Computed values

orthorhombic In2SiO5 [Pnma] was studied in SevenNet-0 (machine-learned potential), where its Hill shear modulus equals 42.23 GPa, its E_Hill equals 113.3 GPa, its Hill-averaged Poisson ratio equals 0.342, its polycrystalline longitudinal elastic wave velocity v_l equals 5.908 km/s, its transverse sound velocity v_t of the polycrystalline aggregate equals 2.895 km/s and its θ_D^el equals 402.5 K. Within PET-MAD-S 1.6 (machine-learned potential), ScTiIr4 [F-43m] is found to have a Hill shear modulus of 93.46 GPa, an E_Hill of 248.5 GPa, an elastic tensor component C11 of 342.1 GPa, an elastic tensor component C12 of 192.5 GPa, an elastic tensor component C44 of 108.5 GPa and a Hill-averaged Poisson ratio of 0.329. Within MACE-MPA-0 (machine-learned potential), ZrTi3Si4 [Cmc21] is found to have a Hill shear modulus of 86.82 GPa, an E_Hill of 216.8 GPa, a Hill-averaged Poisson ratio of 0.249, a polycrystalline longitudinal elastic wave velocity v_l of 7.493 km/s, a transverse sound velocity v_t of the polycrystalline aggregate of 4.334 km/s and a θ_D^el of 573.3 K. orthorhombic ordered Ba0.5Sr0.5ZrO3 [Amm2] was studied in rigid-ion Morse (force field) (remark: doubtful), where its Hill shear modulus equals 101.7 GPa, its E_Hill equals 256.8 GPa, its Hill-averaged Poisson ratio equals 0.263, its polycrystalline longitudinal elastic wave velocity v_l equals 7.427 km/s, its transverse sound velocity v_t of the polycrystalline aggregate equals 4.211 km/s and its θ_D^el equals 570.6 K. Within PET-MAD-S 1.6 (machine-learned potential), TaNbC2 [P-6m2] is found to have a Hill shear modulus of 86.70 GPa, an E_Hill of 230.9 GPa, an elastic tensor component C11 of 406.9 GPa, an elastic tensor component C12 of 116.9 GPa, an elastic tensor component C13 of 115.0 GPa and an elastic tensor component C33 of 571.4 GPa. tetragonal ordered Ge0.125Si0.875 [I-42m] (on the lattice of SnSi7) was studied in PET-MAD-S 1.6 (machine-learned potential), where its Hill shear modulus equals 51.54 GPa, its E_Hill equals 122.7 GPa, its elastic tensor component C11 equals 118.8 GPa, its elastic tensor component C12 equals 39.72 GPa, its elastic tensor component C13 equals 39.89 GPa and its elastic tensor component C33 equals 118.1 GPa. Within GFN1-xTB (tight binding), hexagonal TiMoS4 [P-6m2] (remark: doubtful: it relaxed to a cell whose proportions differ from the given one's by over 8%) is found to have a Hill shear modulus of 18.41 GPa, an E_Hill of 49.62 GPa, an elastic tensor component C11 of 138.8 GPa, an elastic tensor component C12 of 49.63 GPa and an elastic tensor component C13 of 15.20 GPa. Within CHGNet 0.3.0 (machine-learned potential), monoclinic MnCoW2O8 [P2] is found to have a Hill shear modulus of 34.72 GPa, an E_Hill of 93.68 GPa, a Hill-averaged Poisson ratio of 0.349, a polycrystalline longitudinal elastic wave velocity v_l of 4.587 km/s, a transverse sound velocity v_t of the polycrystalline aggregate of 2.209 km/s and a θ_D^el of 324.3 K. trigonal ordered MoS1.5Se0.5 [P3m1] was studied in PBE+D3(BJ), where its Hill shear modulus equals 44.86 GPa, its E_Hill equals 108.2 GPa, its elastic tensor component C11 equals 220.0 GPa, its elastic tensor component C12 equals 51.18 GPa and its elastic tensor component C13 equals 11.72 GPa. Within PBE+D3(BJ)-ATM, ilmenite-type sodium niobate [R-3] is found to have a Hill shear modulus of 41.01 GPa, an E_Hill of 105.8 GPa, an elastic tensor component C11 of 202.5 GPa, an elastic tensor component C12 of 98.42 GPa and an elastic tensor component C13 of 33.17 GPa. Within PET-OMat-S (machine-learned potential), rhombohedral ordered MnS0.5Te0.5 [R-3m] is found to have a Hill shear modulus of 33.79 GPa, an E_Hill of 82.99 GPa, an elastic tensor component C11 of 90.71 GPa, an elastic tensor component C12 of 32.22 GPa, an elastic tensor component C13 of 26.22 GPa and an elastic tensor component C33 of 107.5 GPa. Experimentally, unstrained GaSb (cubic, F-43m) has a Young's modulus of 76 GPa (298 K). Experimentally, unstrained GaSb (phase not stated) has a shear modulus of 34.2 GPa (isotropic average). Experimentally, unstrained GaSb (sphalerite, F-43m) has a Poisson's ratio of 0.3. gallium antimonide (GaSb) (on the lattice of InSb) was studied in PET-OMAD-S (machine-learned potential), where its Hill shear modulus equals 23.49 GPa, its E_Hill equals 52.29 GPa, its elastic tensor component C11 equals 48.16 GPa, its elastic tensor component C12 equals 9.71 GPa, its elastic tensor component C44 equals 26.85 GPa and its Hill-averaged Poisson ratio equals 0.113. Within SevenNet-l3i5 (machine-learned potential), tetragonal Ba2PbSnO6 [P4/mmm] is found to have a Hill shear modulus of 71.58 GPa, an E_Hill of 178.0 GPa, an elastic tensor component C11 of 222.1 GPa, an elastic tensor component C12 of 62.67 GPa, an elastic tensor component C13 of 62.95 GPa and an elastic tensor component C33 of 220.5 GPa. Within PBE, ZrSiC2 [P3m1] is found to have a Hill shear modulus of 35.34 GPa, an E_Hill of 98.75 GPa, an elastic tensor component C11 of 271.4 GPa, an elastic tensor component C12 of 92.35 GPa and an elastic tensor component C13 of 93.11 GPa. monoclinic ordered NbAs0.25P0.75 [Cc] (Cc order with 50% unlike pairs) was studied in PET-MAD-S 1.6 (machine-learned potential), where its Hill shear modulus equals 96.05 GPa, its E_Hill equals 241.7 GPa, its ω_max(Γ) of the simulation cell equals 378.1 cm-1 and its relative energy vs. C2 ordering equals -1.124 meV atom⁻¹. Measurements on Ni (Fm-3m) find a shear modulus of 80 GPa, a Young's modulus of 199.5 GPa (soft), a longitudinal speed of sound of 5608 m/s (293 K, unmagnetised, soft) and a transverse speed of sound of 3078 m/s, or 3.078 km/s (293 K, unmagnetized, hard). Measurements on Ni (fcc, Fm-3m) find a Poisson's ratio of 0.31. hcp nickel was studied in PET-OMat-S (machine-learned potential), where its Hill shear modulus equals 77.28 GPa, its E_Hill equals 205.8 GPa, its energy relative to fcc equals 27.40 meV atom⁻¹, its Hill-averaged Poisson ratio equals 0.332, its polycrystalline longitudinal elastic wave velocity v_l equals 5.832 km/s and its transverse sound velocity v_t of the polycrystalline aggregate equals 2.928 km/s. monoclinic ordered CuIn0.5Al0.5O2 [P2/m] was studied in MACE-MPA-0 (machine-learned potential), where its Hill shear modulus equals 52.22 GPa, its E_Hill equals 139.2 GPa, its Hill-averaged Poisson ratio equals 0.333, its polycrystalline longitudinal elastic wave velocity v_l equals 6.085 km/s, its transverse sound velocity v_t of the polycrystalline aggregate equals 3.045 km/s and its θ_D^el equals 440.9 K. Within PBEsol, trigonal GaAl2Bi3 [P3m1] is found to have a Hill shear modulus of 21.89 GPa, an E_Hill of 56.13 GPa, an elastic tensor component C11 of 76.19 GPa, an elastic tensor component C12 of 27.94 GPa, an elastic tensor component C13 of 24.40 GPa and an elastic tensor component C33 of 80.17 GPa. Within PET-OMat-S (machine-learned potential), tetragonal Mn2CoNi [P4/mmm] is found to have a Hill shear modulus of 73.67 GPa, an E_Hill of 192.8 GPa, an elastic tensor component C11 of 225.9 GPa, an elastic tensor component C12 of 147.6 GPa, an elastic tensor component C13 of 132.6 GPa and an elastic tensor component C33 of 235.3 GPa. tetragonal CaPb3Se2S2 [P4/mmm] was studied in PET-MAD-S 1.6 (machine-learned potential), where its Hill shear modulus equals 28.60 GPa, its E_Hill equals 73.06 GPa, its elastic tensor component C11 equals 126.2 GPa, its elastic tensor component C12 equals 19.12 GPa, its elastic tensor component C13 equals 18.94 GPa and its elastic tensor component C33 equals 125.3 GPa. Within PET-OMat-S+D3(BJ) (machine-learned potential), monoclinic ordered AlSe0.5S0.5 [Cm] is found to have a Hill shear modulus of 18.09 GPa, an E_Hill of 45.39 GPa and a Hill-averaged Poisson ratio of 0.255. rhombohedral ordered Na0.5K0.5Ta0.5Nb0.5O3 [R3] was studied in MACE-MPA-0 (machine-learned potential), where its Hill shear modulus equals 35.02 GPa, its E_Hill equals 89.03 GPa, its elastic tensor component C11 equals 183.1 GPa, its elastic tensor component C12 equals 83.78 GPa, its elastic tensor component C13 equals 17.26 GPa and its elastic tensor component C33 equals 72.32 GPa. trigonal Ta4TiNbC2N4 [P3m1] was studied in MACE-MPA-0 (machine-learned potential), where its Hill shear modulus equals 97.67 GPa, its E_Hill equals 265.1 GPa, its elastic tensor component C11 equals 547.1 GPa, its elastic tensor component C12 equals 235.6 GPa, its elastic tensor component C13 equals 162.9 GPa and its elastic tensor component C33 equals 563.2 GPa. Within SevenNet-0 (machine-learned potential), GeSi4C5 [R3m] is found to have a Hill shear modulus of 115.8 GPa, an E_Hill of 291.7 GPa, an elastic tensor component C11 of 386.6 GPa, an elastic tensor component C12 of 127.4 GPa, an elastic tensor component C13 of 94.38 GPa and an elastic tensor component C33 of 410.8 GPa.